wurtzite AlN (space group P63mc), C on N's site next to a vacancy of N, charge +1, Cs symmetry
functional: HSE06 at r²SCAN's lattice
average C–Al bond length over 3 bonds to the defect C: 1.885 Å